r²SCAN run on orthorhombic Ti2MgO4 [Cmcm] (remark: doubtful: the average over energy may be far from the value at the Fermi level itself, and can even change the other way) finished: DOS within ~0.4 eV of EF = 0.423 states/eV per atom
MACE-MPA-0 (machine-learned potential) run on tetragonal Sc5CN4 [I4/m] finished: formation energy = -1.60 eV atom⁻¹
HSE06 run on sillimanite (Al2SiO5), S at the O position (next to 1 Si), 1 out of 20 finished: unit-cell parameter a = 7.774 Å, b = 5.826 Å, cell length c = 7.651 Å, avg. dopant–NN distance = 2.059 Å, relative change in volume per atom = 4.245 %
HSE06+D3(BJ) run on 1T-niobium disulfide finished: DOS within ~0.4 eV of EF = 0.421 states/eV per atom
LDA+SOC run on CoPt2 [I4/mmm] finished: net magnetization = 0.81 μB per atom
HISS run on rhombohedral ZnCd4SSe4 [R3m], (11-20) facet, 6.3 Å slab finished: calculated min. direct gap = 2.828 eV
HSE06 run on La6Ru2Zn [C2/m], Al substituting for Zn, 1 in 4 finished: DOS within ~0.4 eV of EF = 0.813 states/eV per atom
r2SCAN+D4 run on monoclinic Al7Ga5 [C2/m], neutral Ga monovacancy (next to 10 Al and 2 Ga), 36-atom simulation cell, Al-rich chemical potentials (remark: doubtful) finished: ΔEf = 0.50 eV
vdW-DF-C09 run on wolframite-type scandium tantalate, In at the Ta position, 1 out of 8 (remark: doubtful: it includes the strain energy of another functional's geometry) finished: substitution energy E_sub = 9.85 eV
HSE06+D3(BJ) run on trigonal TiZr3SeTe7 [P3m1], neutral Ti antisite on the Te site (site 6 of 7), 36-atom simulation cell finished: DOS within ~0.4 eV of EF = 0.429 states/eV per atom
PBEsol run on Cu3AlTe4 [P-43m], Sn substituting for Al, 1 in 4 finished: DOS within ~0.4 eV of EF = 0.430 states/eV per atom
HSE06 run on hexagonal Ga3CoLa3Ge2 [P-62m], (10-10) facet, 18.6 Å slab (remark: doubtful) finished: E_vac − EF = 2.70 eV
r2SCAN+D3(BJ)-ATM run on rhombohedral gallium(II) sulfide [R-3m], Sb at the S position, 1 out of 26 finished: substitution energy E_sub = 2.75 eV
PBEsol run on rhombohedral silver fulminate (AgNCO), Gd at the Ag position, 8.33% Gd substitution finished: calculated largest eigenvalue gap in the neighborhood of the Fermi level = 1.476 eV, calculated occupied-unoccupied gap = 0.260 eV
r2SCAN+D3(BJ) run on monoclinic BiSb3S8 [Cm] finished: me* = 0.36 m_0
BEEF-vdW run on orthorhombic Ta4VTiHf2Ge4 [Amm2] finished: DOS within ~0.4 eV of EF = 0.568 states/eV per atom